Calculated properties

r2SCAN run on LiSnF5 (C2/c, No. 15) finished: bulk elastic modulus = 20 GPa
a learned potential, quasi-harmonic to first order, on a structure that the potential relaxed and DFT didn't run on Ti3Sn (Pm-3m, No. 221) finished: orientationally averaged coefficient of linear thermal expansion α at 300 K from a machine-learned interatomic potential = 9.4 ppm/K, average linear CTE (300–1000 K, MLIP) = 9.8 ppm/K, Grüneisen γ (300 K, ML potential) = 1.48, thermal pressure coefficient αK_T at 300 K (MLIP) = 3.21 MPa/K, MLIP-predicted coefficient of thermal expansion αa at 300 K = 9.4 ppm/K, linear thermal expansion coefficient along the b axis at 300 K from a machine-learned potential = 9.4 ppm/K
r2SCAN run on Ba2HCl2F (P4/nmm, No. 129) finished: volume per atom = 23.4 Å³ per atom
HSE06 run on LiPtH3 (Pm-3m, No. 221) finished: calculated bandgap energy = 0.00 eV